Computed values

Crystal & Symmetry & Case & expt. & Functional & Remark & mh* (harmonic average over directions) [mₑ] \\
\hline
Cs2PbSnI6 & P4/m & -2.4% biaxial strain in the (001) plane & - & DFT-PBE & - & 0.111 \\
AlBN2 & Pmma & - & - & rVV10 & doubtful & 1.661 \\
ordered Ga0.75Al0.25N & P3m1 & - & - & PBEsol+D3 & - & 0.520 \\
TiO2 & P3121 & -0.5% uniaxial strain along [11-20] & unstrained TiO2 (anatase, I41/amd): hole mass 0.8 m_e (298 K) & DFT-PBE & doubtful & 1.697 \\
AlGaMgSe4 & I-4 & at 2 GPa & - & DFT-r2SCAN & - & 0.747 \\
cubic ZrO2 & - & at 1.5 GPa & - & DFT-PBE & - & 0.714 \\
ordered Ge0.5Si0.5ZrO4 & Cmm2 & on the lattice of HfZr2SiO8 & - & PBE+U & - & 2.299 \\
ordered K0.5Na0.5NbO3 & R3m & +1.2% shear strain between [0001] and [1-100] & - & DFT-PBE & doubtful & 1.651 \\